According to HSE06+D3(BJ)//r2SCAN+rVV10, adsorbed In cluster of size n = 4 on an isolated MoS2 monolayer with a 1/16 fraction of S vacancies in its top S plane (most stable cluster geometry obtained, surface reaction not included) (remark: the same calculation in r2SCAN+rVV10 missed its lab check; the flat form isn't level) has a mean adsorption energy per atom relative to free atoms (positive = exothermic) of 2.62 eV.
According to HSE06+D3(BJ)//r2SCAN+rVV10, a 2-atom W nanocluster on the Si(100)-(2×1) surface whose dimer atoms are each terminated by one H (most stable isomer identified, with any surface reaction) (remark: the same calculation in r2SCAN+rVV10 missed its lab check; it reacts with the surface, and a lower structure may well be missing) has a mean adsorption energy per atom relative to free atoms (positive = exothermic) of 5.15 eV.
At the HSE06+D3(BJ)//r2SCAN+rVV10 level, a 6-atom Ni cluster on α-cristobalite SiO2(101) at 4.9 F nm⁻² (most stable cluster geometry obtained, surface reaction not included) (remark: the same calculation in r2SCAN+rVV10 missed its lab check; rests on an intact structure that is metastable against reacting with the surface) shows a mean adsorption energy per atom relative to free atoms (positive = exothermic) of 1.93 eV and an E_frag (4 + 2 atoms, fragments adsorbed) of 2.54 eV.
According to rev-vdW-DF2, Pt_5 cluster on the clean AlN(10-10) surface (most stable cluster geometry obtained, surface reaction not included) (remark: the same calculation in r2SCAN+rVV10 missed its lab check; a larger cell may hold a lower, longer shape; the program warned about an electronic state) has a mean adsorption energy per atom relative to free atoms (positive = exothermic) of 4.95 eV.
At the rev-vdW-DF2 level, a 6-atom Ni cluster on graphene (lowest form found, unreacted with the surface) (remark: the same calculation in r2SCAN+rVV10 missed its lab check; the program warned about an electronic state) shows a mean adsorption energy per atom relative to free atoms (positive = exothermic) of 2.85 eV.
According to RPBE, a 2-atom Pd cluster on bare Ti-terminated TiN(111) (most stable cluster geometry obtained, surface reaction not included) (remark: the same calculation in r2SCAN+rVV10 missed its lab check; the slab's magnetism may be an artefact) has a mean adsorption energy per atom relative to free atoms (positive = exothermic) of 4.04 eV.